Simulation summary

Formula  System  Functional  Remark  Result
clean Si(001)-(2×1) surface  reaction NH3(g) → NH2* + H* (dissociative adsorption) at neighbouring atoms of two dimers in one row (bare Ge and bare Ge), periodic surface cell, 2.36 nm²  transition-state theory on RPBE//r2SCAN+rVV10  r2SCAN+rVV10 missed its lab check on barriers; a state with two lone dangling bonds may have a lower, spin-polarized form; the adsorbed state is at another site  base-10 logarithm of the rate constant (s⁻¹) at 400 °C, with the adsorbed state as the initial state 1.4; base-10 logarithm of the rate constant (s⁻¹) at 600 °C, with the adsorbed state as the initial state 4.0; base-10 logarithm of the rate constant (s⁻¹) at 800 °C, with the adsorbed state as the initial state 5.6; base-10 logarithm of the rate constant (s⁻¹) at 1000 °C, with the adsorbed state as the initial state 6.7
α-cristobalite SiO2(101) with 4.9 single silanols per nm²  reaction O-AlMe2* + N2H4 → O-AlMe(NHNH2)* + CH4 (co-reactant's ligand exchange; following O-H* + AlMe3 → O-AlMe2* + CH4; the grafted Al is bonded to one O and one OH of the surface), 1.63 nm² cell  transition-state theory on ωB97M-V//r2SCAN+rVV10 with a CCSD(T) cluster correction  r2SCAN+rVV10 missed its lab check on barriers  base-10 logarithm of the rate constant (s⁻¹) at 100 °C, with the adsorbed state as the initial state -1.4; base-10 logarithm of the rate constant (s⁻¹) at 200 °C, with the adsorbed state as the initial state 1.4; base-10 logarithm of the rate constant (s⁻¹) at 300 °C, with the adsorbed state as the initial state 3.2; base-10 logarithm of the rate constant (s⁻¹) at 400 °C, with the adsorbed state as the initial state 4.5
Nb(110) with 0.8 F per nm² on its terrace  etch step *NbO + *F → NbOF(g) (the Nb is an adatom, and takes F from the terrace), 1.23 nm² cell  transition-state theory on RPBE//r2SCAN+rVV10  not checked against measurements; its electronic state is in doubt; the products lie above the transition state  log10(k/s⁻¹) for barrier crossing at 25 °C 0.6; log10(k/s⁻¹) for barrier crossing at 250 °C 5.9; log10(k/s⁻¹) for barrier crossing at 600 °C 8.7
otherwise clean Si(001)-(2×1) with the first atom dimerised to one Sb atom  reaction H* + H* → H2(g) (recombinative desorption) at neighbouring atoms of two dimers in one row (Si-H and Si-H), periodic surface cell, 2.36 nm²  transition-state theory on HSE06-D3(BJ)//r2SCAN+rVV10  r2SCAN+rVV10 missed its lab check on barriers; a bare dimer is flat rather than buckled in some state  log10(k/s⁻¹) at 400 °C -2.5; log10(k/s⁻¹) at 600 °C 1.3; log10(k/s⁻¹) at 800 °C 3.7; log10(k/s⁻¹) at 1000 °C 5.4
stepped silicon (001)-(2×1) surface, rebonded SB edge structure, all other surface sites capped by H  reaction Cl* + H* → HCl(g) (recombinative desorption) at the two atoms of the upper terrace's last dimer (Si-Cl and Si-H), periodic surface cell, 4.73 nm²  transition-state theory on RPBE//r2SCAN+rVV10  r2SCAN+rVV10 missed its lab check on barriers; a bare dimer is flat rather than buckled in some state; the products lie above the transition state  log10(k/s⁻¹) at 400 °C -4.1; log10(k/s⁻¹) at 600 °C 0.0; log10(k/s⁻¹) at 800 °C 2.6; log10(k/s⁻¹) at 1000 °C 4.4
H/Ge(100)-(2×1) with H-Ge-Ge-H dimers  etch step (*Ge)2(*GeH)GeF + HF(g) + H2O(g) → (*Ge)(*GeH)GeF2 + *GeH + H2O(g) (HF breaking the Ge-Ge back bond, with H2O as the proton's relay), supercell cross-section 1.28 nm²  transition-state theory on rev-vdW-DF2//r2SCAN+rVV10  r2SCAN+rVV10 missed its lab check on barriers  log10 of the forward rate constant (s⁻¹) at 25 °C, starting from the adsorbed reactant -11.5; log10 of the forward rate constant (s⁻¹) at 250 °C, starting from the adsorbed reactant -1.1; log10 of the forward rate constant (s⁻¹) at 600 °C, starting from the adsorbed reactant 4.4
Rh(111) with 1.0 F/nm² on the terrace  etch step *Rh + *F → RhF(g) (the Rh is an adatom, and takes F from the terrace), 0.99 nm^2 surface supercell  transition-state theory on rev-vdW-DF2//r2SCAN+rVV10  not checked against measurements; its electronic state is in doubt; r2SCAN+rVV10's magnetism here may be an artefact; the products lie above the transition state; the saddle may be that of another motion  log10(k/s⁻¹) for barrier crossing at 25 °C 11.0; log10(k/s⁻¹) for barrier crossing at 250 °C 11.8; log10(k/s⁻¹) for barrier crossing at 600 °C 12.2
α-AlF3 (11-20)  ligand transfer F* + Si(CH3)4 → CH3* + SiF(CH3)3, which hands CH3 to a top Al atom (originally bonded to 5 F), 1.39 nm^2 surface supercell  transition-state theory on ωB97M-V//r2SCAN+rVV10  r2SCAN+rVV10 missed its lab check on barriers  base-10 logarithm of the forward rate constant in s⁻¹ at 150 °C, with the adsorbed state as the initial state 0.0; base-10 logarithm of the forward rate constant in s⁻¹ at 250 °C, with the adsorbed state as the initial state 2.3; base-10 logarithm of the forward rate constant in s⁻¹ at 350 °C, with the adsorbed state as the initial state 4.0
hydroxylated m-ZrO2(-111) with 4.5 bridging OH groups per nm²  reaction O-Zr(C5H5)(NMe2)2* → O-Zr(C5H5)(NMeCH2)* + HNMe2 (hydrogen transfer between ligands; following O-H* + ZrCp(NMe2)3 → O-Zr(C5H5)(NMe2)2* + HNMe2; the grafted Zr is bonded to two O of the surface), periodic surface cell, 1.33 nm²  transition-state theory on r2SCAN+rVV10  not checked against measurements; the products lie above the transition state  log10(k/s⁻¹) at 100 °C -13.3; log10(k/s⁻¹) at 200 °C -7.8; log10(k/s⁻¹) at 300 °C -4.1; log10(k/s⁻¹) at 400 °C -1.6
hydroxylated monoclinic HfO2(-111), with 2.3 terminal OH and 2.3 bridging OH per nm²  reaction O-H* + Sn(NMe2)4 → O-Sn(NMe2)3* + HNMe2 (first ligand exchange), 1.31 nm² cell  transition-state theory on ωB97M-V//r2SCAN+rVV10  r2SCAN+rVV10 missed its lab check on barriers  base-10 logarithm of the rate constant (s⁻¹) at 100 °C, with the adsorbed state as the initial state 11.8; base-10 logarithm of the rate constant (s⁻¹) at 200 °C, with the adsorbed state as the initial state 12.0; base-10 logarithm of the rate constant (s⁻¹) at 300 °C, with the adsorbed state as the initial state 12.2
F-terminated α-Al2O3(0001) (15.3 F/nm²)  ligand transfer F* + Al(CH3)3 → CH3* + AlF(CH3)2, which hands CH3 to a top Al atom (originally bonded to 3 O and 3 F), 1.37 nm^2 surface supercell  transition-state theory on rev-vdW-DF2//r2SCAN+rVV10  r2SCAN+rVV10 missed its lab check on barriers; a surface atom is also pulled from its site; the products lie above the transition state  base-10 logarithm of the forward rate constant in s⁻¹ at 150 °C, with the adsorbed state as the initial state -3.5; base-10 logarithm of the forward rate constant in s⁻¹ at 250 °C, with the adsorbed state as the initial state -0.3; base-10 logarithm of the forward rate constant in s⁻¹ at 350 °C, with the adsorbed state as the initial state 1.9
Ru(0001), with a quarter layer of O in hcp hollows (2×2)  reaction N2H4 → NHNH2* + H* (dissociative adsorption), 1.01 nm² cell  transition-state theory on r2SCAN+rVV10  this method missed its lab check on barriers  base-10 logarithm of the rate constant (s⁻¹) at 100 °C, with the adsorbed state as the initial state 7.4; base-10 logarithm of the rate constant (s⁻¹) at 200 °C, with the adsorbed state as the initial state 8.4; base-10 logarithm of the rate constant (s⁻¹) at 300 °C, with the adsorbed state as the initial state 9.1; base-10 logarithm of the rate constant (s⁻¹) at 400 °C, with the adsorbed state as the initial state 9.6
AlN(10-10) surface terminated by one NH2 per top-layer Al and one H per top-layer N  reaction N-H* + ZnEt2 → N-ZnEt* + C2H6 (first ligand exchange), periodic surface cell, 0.93 nm²  transition-state theory on HSE06-D3(BJ)//r2SCAN+rVV10  r2SCAN+rVV10 missed its lab check on barriers  base-10 logarithm of the rate constant (s⁻¹) at 100 °C, with the adsorbed state as the initial state 5.1; base-10 logarithm of the rate constant (s⁻¹) at 200 °C, with the adsorbed state as the initial state 6.6; base-10 logarithm of the rate constant (s⁻¹) at 300 °C, with the adsorbed state as the initial state 7.6; base-10 logarithm of the rate constant (s⁻¹) at 400 °C, with the adsorbed state as the initial state 8.3
otherwise adsorbate-free GaAs(110) surface  reaction CH3* + H* → CH4(g) (recombinative desorption) at two top atoms that surface each other across a trough (Ga-CH3 and As-H), periodic surface cell, 1.35 nm²  transition-state theory on ωB97M-V//r2SCAN+rVV10  r2SCAN+rVV10 missed its lab check on barriers  log10(k/s⁻¹) at 400 °C 2.1; log10(k/s⁻¹) at 550 °C 4.0; log10(k/s⁻¹) at 700 °C 5.3
H/Si(001)-(2×1), H-covered everywhere but the reaction site  reaction SiHCl3(g) → SiHCl2* + Cl* (dissociative adsorption; SiHCl2 goes to the Sn atom and Cl to the Si atom) at the two atoms of one dimer (bare Si and bare Sn), periodic surface cell, 2.36 nm²  transition-state theory on HSE06-D3(BJ)//r2SCAN+rVV10  r2SCAN+rVV10 missed its lab check on barriers  base-10 logarithm of the rate constant (s⁻¹) at 800 °C, with the adsorbed state as the initial state 9.5; base-10 logarithm of the rate constant (s⁻¹) at 1000 °C, with the adsorbed state as the initial state 9.8